{"compound": "gaseous ZrCpMe", "system": "name: (cyclopentadienyl)(methyl)zirconium", "method": "ωB97X-D3(BJ)", "vibrational zero-point energy [eV]": 3.184}
{"compound": "Cu₂O(100) with bridging OH at an areal density of 5.6/nm², standing in for copper's native oxide", "system": "reaction Ru(cymene)(chd) → Ru(cymene)* + chd (with one of the surface's OH pulled off it and onto the Ru in the product's settled form; Ru(cymene)(chd) = (1,3-cyclohexadiene)(p-cymene)ruthenium), slab cell with a surface area of 1.43 nm²", "method": "rev-vdW-DF2//r2SCAN+rVV10", "remark": "not checked against measurements", "reaction energy with the products still adsorbed, referenced to the separated reactants [eV]": 0.40, "ΔE_rxn (separated reactants → separated products) [eV]": 1.06, "overall energy change from isolated reactants to isolated products (with annealing of the surface) [eV]": 0.92, "byproduct desorption energy, E_des [eV]": 0.66}
{"compound": "NH₃* → NH₂* + H* on Cp-precovered Ru(0001) (1.9 Cp/nm²)", "system": "lateral cell area: 1.59 nm²", "method": "harmonic transition-state theory on RPBE//rev-vdW-DF2", "remark": "any barrier to entering the layer is left out", "common logarithm of the reaction probability per surface collision from the gas phase at 300 °C, layer blocking not included": -9.7}
{"compound": "CH₃C(CH₂)CH₃ adsorbate on a Mo/Si-terminated (110) slab of tetragonal MoSi₂", "method": "detailed balance with unit sticking on r2SCAN+rVV10//rev-vdW-DF2", "remark": "the same calculation in rev-vdW-DF2 missed its lab check on binding energies", "desorption rate constant at 200 °C, log10(k/s⁻¹)": 4.9, "desorption rate constant at 300 °C, log10(k/s⁻¹)": 7.3, "desorption rate constant at 400 °C, log10(k/s⁻¹)": 9.0}
{"compound": "reaction AlCpCl2* → AlCpCl* + Cl* on Al-terminated θ-CuAl2(001)", "method": "rev-vdW-DF2", "remark": "this method puts whole depositions too far uphill", "reaction energy E_rxn, non-interacting separate adsorbates [eV]": 0.12}
{"compound": "bare NiSi(010), in the setting Pnma, whose b is the shortest axis", "system": "Si atom (in Cl4Si2; bonded to 2 Cl and Si, and to Ni of the surface) of reacted Si2Cl6 (split into Cl4Si2 (on Ni and Si) and 2 × Cl (on Si)), coverage 0.89 per nm²", "method": "r2SCAN ΔSCF on r2SCAN+rVV10 geometries", "remark": "its lab check passed, but had no case like this; the thin slab distorts; the surface is metastable, as it has a lower form; other products may be lower", "Si 2p3/2 XPS peak position on a Fermi-referenced binding-energy scale calibrated with one measured line [eV]": 100.69, "Si 2p3/2 CLS relative to the substrate component [eV]": 1.12, "initial-state contribution to the substrate-referenced silicon 2p3/2 binding-energy shift [eV]": 0.79, "final-state component of the Si 2p3/2 CLS (referenced to the substrate line) [eV]": 0.33}
{"compound": "hydroxylated α-cristobalite SiO₂(101) with 4.9 OH/nm² as single silanols", "system": "ordered monolayer of the silanetriol C4H12O3Si (O-H* + R-Si(OH)3 → O-Si(OH)2R* + H2O, R = butyl), molecules packed at 4.9 per nm², 2 to a cell", "method": "optB88-vdW on rev-vdW-DF2 geometries", "remark": "this kind of calculation missed its lab check; such changes were mostly too negative; the silanes aren't cross-linked", "surface-dipole contribution to the work function change on coating (vacuum-level step, no band bending) [eV]": -0.16}
{"compound": "amorphous InGaZnO4 of low density (5.53 g/cm³)", "system": "Zn atom (bonded to 3 O; to 4 O without the defect; 3.27 Å from the defect) at an O vacancy (charge +2; the missing O was bonded to 2 In and 2 Zn; nearest metals In at 2.0 Å, Zn at 2.5 Å, In at 2.6 Å, Zn at 3.1 Å and Zn at 3.3 Å)", "method": "DFT-r2SCAN", "remark": "not checked against measurements; a learned potential made the glass; includes a lasting rearrangement of the glass; without the cell's charged background, about 0.2 eV higher per unit of positive charge; with the core hole its sign may differ", "initial-state Zn 1s core-level shift (CLS) from the mean Zn binding energy in the defect-free film [eV]": 0.91, "defect-induced initial-state shift in the Zn 1s binding energy of the same atom [eV]": 0.55}
{"compound": "clean AlN (112̄0)", "system": "reaction Al(CH3)3(g) → Al(CH3)2* + CH3* (dissociative adsorption; Al(CH3)2 goes to the N atom and CH3 to the Al atom) at two bonded surface atoms (bare Al and bare N), lateral cell area of 1.07 nm²", "method": "RPBE//r2SCAN+rVV10", "remark": "not checked against measurements", "E_ads of the unreacted molecule (negative = bound) [eV]": -1.46}
{"compound": "HF on hydroxyl-covered α-Al₂O₃ (0001) with μ1-OH and bridging OH densities of 5.1 and 5.1 nm⁻², respectively", "system": "coverage 0.73 × 10¹⁴ cm⁻², molecular state", "method": "ωB97M-V//r2SCAN+rVV10", "remark": "not checked against measurements; at best metastable, as a reacted form is lower in r2SCAN+rVV10", "binding energy to the surface (negative if bound) [eV]": -0.80}
{"compound": "amorphous Si₃N₄ bearing 4.3 fluorine atoms and 4.3 NH groups per square nanometer", "system": "reaction aniline → NHPh* + H* (by N-H scission, opening one of the surface's Si-N bonds), 1.16 nm² periodic slab, gas held at 10 Pa", "method": "transition-state theory on optB88-vdW//r2SCAN+rVV10", "remark": "r2SCAN+rVV10 missed its lab check on sticking probabilities; its edge-sharing tetrahedra may be unusually reactive; one patch of a glass that a learned potential made; the product can fall back, so it assumes a further step that takes 1 s; the slab has a lower form", "log10 of the net rate per site in s⁻¹ at 150 °C, ignoring competing reactions": -4.0, "log10 of the net rate per site in s⁻¹ at 250 °C, ignoring competing reactions": -3.6, "log10 of the net rate per site in s⁻¹ at 350 °C, ignoring competing reactions": -4.3, "log10 of the net rate per site in s⁻¹ at 450 °C, ignoring competing reactions": -5.6}
{"compound": "bare Si(100) slab with p(2×2) dimer buckling", "system": "surface Si atom (bonded to 3 Si, and to S of the adsorbate; 0.2 Å below the adsorbate-free surface's top heavy atom) beside reacted H2S (split into SH (on Si) and H (on Si)), adsorbed at an areal density of 0.85/nm²", "method": "r2SCAN ΔSCF on r2SCAN+rVV10 geometries", "remark": "its lab check passed, but had no case like this; other products may be lower", "Si 2p3/2 XPS binding energy referred to the vacuum level of the surface before adsorption and calibrated to a single measured peak [eV]": 104.56, "Si 2p3/2 CLS relative to the substrate component [eV]": 0.31, "initial-state contribution to the substrate-referenced silicon 2p3/2 binding-energy shift [eV]": 0.21, "final-state component of the Si 2p3/2 CLS (referenced to the substrate line) [eV]": 0.10}
{"compound": "amorphous indium zinc oxide with an atomic In:Zn ratio of 1:3", "system": "O atom (bonded to 2 In and 2 Zn; 2.85 Å from the defect) at an O vacancy (charge +2; the missing O was bonded to 1 In and 3 Zn; nearest metals In at 2.1 Å, Zn at 2.3 Å, Zn at 2.7 Å, Zn at 3.1 Å and Zn at 3.2 Å)", "method": "LAK on r2SCAN geometries", "remark": "such values missed their lab check; a learned potential made the glass", "nuclear quadrupole coupling constant C_Q of ¹⁷O [MHz]": -3.13}
{"compound": "aqueous [ZrF(OH)₂(H₂O)₄]⁺ ion", "system": "spin singlet, pentagonal-bipyramidal coordination", "method": "ωB97M-V/SMD//B3LYP-D4 with no outer waters", "Zr IAO atomic charge [e]": 1.77, "Knizia IAO charge on the ligated F atom [e]": -0.58, "mean IAO charge of the aqua ligands [e]": 0.18, "IAO group charge averaged over the hydroxide ligands [e]": -0.46, "partial charge on the most positive H atom from intrinsic atomic orbital analysis [e]": 0.440}
{"compound": "aqueous oxidation of the Si-Si bond of Si(SiH3)(OH)2-SiH3 (a cluster model of silicon) by H2O2 with F⁻", "system": "multi-step oxidation pathway, 3 extra explicit waters, 1 mol L⁻¹ pre-associated etchant", "method": "ωB97M-V/SMD//B3LYP-D4", "remark": "this method missed its lab check; the change with temperature is unreliable", "activation free energy at 80 °C (largest rise from the reactants or any earlier minimum) [kJ/mol]": 68.6, "log10 of the per-bond transition state theory rate in s⁻¹ at 80 °C with 1 M preformed etchant complex": 2.7}
{"compound": "hydroxylated (1̄11) surface of monoclinic ZrO₂ with 4.5 bridging OH groups per nm²", "system": "surface Zr atom (bonded to 6 O, and to F of the adsorbate; 1.5 Å below the adsorbate-free surface's top heavy atom; one of 2 alike) beside reacted ClF3 (split into ClF (on O) and 2 × F (on Zr)), adsorbed at an areal density of 0.75/nm²", "method": "HSE06 ΔSCF on r2SCAN+rVV10 geometries", "remark": "its lab check passed, but had no case like this; its calibration, in a metal, may not carry over; other products may be lower; less sure for a transition metal in a compound", "Zr 3d5/2 XPS binding energy referred to the vacuum level of the surface before adsorption and calibrated to a single measured peak [eV]": 186.24}